clean Mo(110) surface, reaction AlEt3 → AlEt2* + Et* (AlEt3 = triethylaluminium) at a full inhibitor layer of butanethiol (bound by BuSH → C4H9S* + ½ H2; 5.9 per nm²), less one molecule per cell,, 1.54 nm² periodic slab model
functional: r²SCAN+rVV10
remark: not checked against measurements; the inhibitors move aside, over an unknown barrier; the top may be a constrained point on the way into the layer
transition-state energy relative to the separated reactants: 2.70 eV
change in transition-state energy on inhibition, inhibited minus uninhibited, most favourable site on each surface: 5.20 eV

SiOCH model surface of methylated a-SiO2 (2.8 Si-CH3/nm², 1.4 OH/nm²), reaction O-[C3H9Si]* + Ta(NtBu)(NMe2)3 → O-Ta(NtBu)(NMe2)2* + [C3H9Si]NMe2 (Ta(NtBu)(NMe2)3 = (tert-butylimido)tris(dimethylamido)tantalum) at a full inhibitor layer of (dimethylamino)trimethylsilane (bound by SiMe3(NMe2) + H* → SiC3H9* + C2H7N; 0.7 per nm²), 1.45 nm² periodic slab model
functional: ωB97M-V//r²SCAN+rVV10
remark: not checked against measurements; from a constrained structure, not a true saddle; one patch of a glass that a learned potential made; the slab may have a lower form
transition-state energy relative to the separated reactants: 0.58 eV
activation barrier from the adsorbed state: 1.65 eV

clean Cu(111) surface, reaction SiH2I2 → SiHI2* + H*, 0.88 nm² periodic slab model
functional: rev-vdW-DF2//r²SCAN+rVV10
remark: r2SCAN+rVV10 missed its lab check on barriers
transition-state energy relative to the separated reactants: -0.77 eV

amorphous SiOₓ with x = 1.75 (modelled as Si40O70), reaction Si-O + NH3 → Si-NH2 + H-O of one molecule with one Si-O bond, at one 1.63 Å bond picked as typical, with the attacked Si bonded to 3 O and 1 Si, and the leaving O to 2 Si at an angle of 147° to the bond
functional: r²SCAN on r²SCAN+rVV10 geometries
remark: barely checked against measurements; the glass is a bond-switching model; probably about 0.2 eV too low, to judge by coupled cluster on molecules; the attacked bond doesn't fully break
relative TS energy ΔETS (w.r.t. the gas-phase reactant and guest-free glass): 2.18 eV

clean Ru(0001) surface, reaction AlMe2(OiPr) → AlMe(OiPr)* + Me* (AlMe2(OiPr) = isopropoxodimethylaluminium) at a full inhibitor layer of bis(dimethylamino)dimethylsilane (bound by SiMe2(NMe2)2 → SiC6H17N2* + ½ H2; 1.9 per nm²), less one molecule per cell,, 1.57 nm² periodic slab model
functional: optB88-vdW//r²SCAN+rVV10
remark: not checked against measurements; from a constrained structure, not a true saddle
transition-state energy relative to the separated reactants: -1.90 eV
activation barrier from the adsorbed state: 0.15 eV

amorphous Si3N4 with 4.3 NH2 and 4.3 NH per nm², reaction N-H* + Ru(dmpd)2 → N-Ru(dmpd)* + Hdmpd (Ru(dmpd)2 = bis(2,4-dimethylpentadienyl)ruthenium) at a full inhibitor layer of acetylacetone (enol) (bound by Hacac + NH2* → C5H7O2* + NH3; 3.4 per nm²), less one molecule per cell,, 1.16 nm² cell
functional: optB88-vdW//r²SCAN+rVV10
remark: not checked against measurements; a higher saddle may lie on the way; its edge-sharing tetrahedra may be unusually reactive; one patch of a glass that a learned potential made; the slab has a lower form
transition-state energy relative to the separated reactants: 1.52 eV
activation barrier from the adsorbed state: 2.70 eV
change in transition-state energy on inhibition, inhibited minus uninhibited, most favourable site on each surface: 1.47 eV

Si-rich hydrogenated amorphous silicon nitride (a-SiN:H, 13 at.% H, Si52N56H16 supercell), reaction Si-H + HF → Si-F + H2 of one molecule with one Si-H bond, one 1.49 Å bond chosen for a low-energy final state, first coordination shell 1 H + 3 N around the attacked Si and 1 Si around the leaving H
functional: rev-vdW-DF2 on r²SCAN+rVV10 geometries
remark: barely checked against measurements; the glass is a bond-switching model; probably about 0.2 eV too low, to judge by coupled cluster on molecules
relative TS energy ΔETS (w.r.t. the gas-phase reactant and guest-free glass): 1.03 eV
activation barrier ΔE‡ referenced to the molecule's most stable precursor state at the bond: 1.14 eV

bare TiN(100), reaction MoO2Cl2 → MoO2Cl* + Cl* at a full inhibitor layer of aniline (bound by aniline → C6H6N* + ½ H2; 4.5 per nm²), less one molecule per cell,, 1.78 nm² cell
functional: optB88-vdW//r²SCAN+rVV10
remark: not checked against measurements
transition-state energy relative to the separated reactants: -3.03 eV
activation barrier from the adsorbed state: 0.69 eV
change in transition-state energy on inhibition, inhibited minus uninhibited, most favourable site on each surface: 0.45 eV
ΔE_rxn (separated reactants → adsorbed products): -3.03 eV

amorphous sp²-bonded BN, reaction B-N + NH3 → B-NH2 + H-N of one molecule with one B-N bond, at one 1.5 Å bond picked as typical, with the attacked B bonded to 3 N, and the leaving N to 3 B at angles of 114° and 115° to the bond
functional: r²SCAN+rVV10
remark: barely checked against measurements; the glass is a bond-switching model; probably about 0.2 eV too low, to judge by coupled cluster on molecules; the highest of 2 saddles
relative TS energy ΔETS (w.r.t. the gas-phase reactant and guest-free glass): 1.95 eV

amorphous TiO2 with 4.1 OH per nm², reaction O-H* + Ti(NMe2)4 → O-Ti(NMe2)3* + HNMe2 (Ti(NMe2)4 = tetrakis(dimethylamido)titanium) at a full inhibitor layer of (dimethylamino)trimethylsilane (bound by SiMe3(NMe2) + H* → SiC3H9* + C2H7N; 3.4 per nm²), less one molecule per cell,, 1.46 nm² cell
functional: HSE06-D3(BJ)//r²SCAN+rVV10
remark: not checked against measurements; one patch of a glass that a learned potential made
transition-state energy relative to the separated reactants: -0.91 eV
ΔE_rxn (separated reactants → adsorbed products): -1.62 eV
ΔE_rxn (separated reactants → separated products): -1.55 eV

bare C54-phase TiSi2(001), reaction Ru(cymene)(chd) → Ru(cymene)* + chd* (with further changes of bonds; Ru(cymene)(chd) = (1,3-cyclohexadiene)(p-cymene)ruthenium), 1.57 nm² periodic slab model
functional: optB88-vdW//r²SCAN+rVV10
remark: r2SCAN+rVV10 missed its lab check on barriers; a higher saddle may lie on the way; the slab has a lower form
transition-state energy relative to the separated reactants: -2.46 eV

clean W(110) surface, reaction MoOF4 → MoF4* + O* at a full inhibitor layer of aniline (bound by aniline → C6H6N* + ½ H2; 2.0 per nm²), less one molecule per cell,, 1.48 nm² periodic slab model
functional: optB88-vdW//r²SCAN+rVV10
remark: not checked against measurements
transition-state energy relative to the separated reactants: -4.29 eV
change in transition-state energy on inhibition, inhibited minus uninhibited, most favourable site on each surface: -0.66 eV
ΔE_rxn (separated reactants → adsorbed products): -4.84 eV

a-HfO2 slab with 6.7 surface OH per nm², reaction O-[C3H9Si]* + HfCl4 → O-HfCl3* + [C3H9Si]Cl at a full inhibitor layer of (dimethylamino)trimethylsilane (bound by SiMe3(NMe2) + H* → SiC3H9* + C2H7N; 2.5 per nm²), less one molecule per cell,, 1.19 nm² periodic slab model
functional: optB88-vdW//r²SCAN+rVV10
remark: not checked against measurements; one patch of a glass that a learned potential made
transition-state energy relative to the separated reactants: -0.12 eV
activation barrier from the adsorbed state: 2.25 eV
ΔE_rxn (separated reactants → adsorbed products): -1.25 eV
ΔE_rxn (separated reactants → separated products): -0.41 eV

hydroxylated monoclinic ZrO2(-111), with 4.5 bridging OH per nm², reaction O-H* + Ru(EtCp)2 → O-Ru(EtCp)* + EtCpH (Ru(EtCp)2 = bis(ethylcyclopentadienyl)ruthenium) at a full inhibitor layer of bis(dimethylamino)dimethylsilane (bound by SiMe2(NMe2)2 + H* → SiC4H12N* + C2H7N; 2.3 per nm²), 1.33 nm² cell
functional: optB88-vdW//r²SCAN+rVV10
remark: not checked against measurements; from a constrained structure, not a true saddle; the reference layer relaxed to a lower form
transition-state energy relative to the separated reactants: 6.03 eV
activation barrier from the adsorbed state: 6.81 eV
change in transition-state energy on inhibition, inhibited minus uninhibited, most favourable site on each surface: 5.50 eV

a-Al2O3 slab with 7.2 surface OH per nm², reaction C6H13S* + H2 → HexSH + H* at a full inhibitor layer of hexanethiol (bound by HexSH + OH* → C6H13S* + H2O; 4.5 per nm²), 1.11 nm² periodic slab model
functional: rev-vdW-DF2//r²SCAN+rVV10
remark: r2SCAN+rVV10 missed its lab check on layers' densities and losses; one patch of a glass that a learned potential made; the slab has a lower form
transition-state energy relative to the separated reactants: 1.73 eV
ΔE_rxn (separated reactants → separated products): 1.29 eV

amorphous silicon oxycarbide with 9% C and no H (modelled as Si42C10O64), reaction Si-O + H2 → Si-H + H-O of one molecule with one Si-O bond, at one 1.67 Å bond picked for a low transition state, with the attacked Si bonded to 4 O, and the leaving O to 2 Si at an angle of 158° to the bond
functional: rev-vdW-DF2 on r²SCAN+rVV10 geometries
remark: barely checked against measurements; the glass is a bond-switching model; probably about 0.2 eV too low, to judge by coupled cluster on molecules
relative TS energy ΔETS (w.r.t. the gas-phase reactant and guest-free glass): 1.56 eV
activation barrier ΔE‡ referenced to the molecule's most stable precursor state at the bond: 1.68 eV